Computed values

compound	space group	method	heat of formation [eV/atom]
Au6BaSb2	P4/mmm	r2SCAN	-0.3
Ir2FeMo	I4/mmm	r2SCAN	-0.2
PtHf2As	P21/m	r2SCAN	-1.1
TlScSnF6	P3	r2SCAN	-3.1
Fe3PtSb8	P2/m	r2SCAN	-0.1
Ir3TiY2Ge4	P-4m2	r2SCAN	-0.8
Sn2PtRh	P-3m1	r2SCAN	-0.6
UFr5Se5	C2/m	r²SCAN+rVV10	-1.3
IrSr	Cmcm	r2SCAN	-0.3
CrMn3MgO8	C2/m	r²SCAN+U	-2.1
Ir3CoBa2O12	C2/m	r²SCAN+U	-1.4
Co2Rh	Cm	r2SCAN	0.0
Au3Ag2Ge	Cmmm	r2SCAN	0.0
CaTlRbI4	I4mm	r²SCAN+rVV10	-1.4
AlPtFe2	F-43m	r2SCAN	-0.5
Cm2(CN2)NCl	Cmmm	r2SCAN	-1.5
FeSc2Ge2	Pbam	r2SCAN	-0.6
Ga3PdSr2	P-6m2	r2SCAN	-0.6
Al4Cu3Ni	P4/mmm	r2SCAN	-0.3
W2O11P2	P21/m	r2SCAN	-2.3
SnGaAgTe4	I-4	r²SCAN+rVV10	-0.2
Co2IO6	P2/m	r²SCAN+U	-0.8
BaAg2InTe4	I-42m	r²SCAN+rVV10	-0.7
Th3Sb4	I-43d	r²SCAN+rVV10	-1.1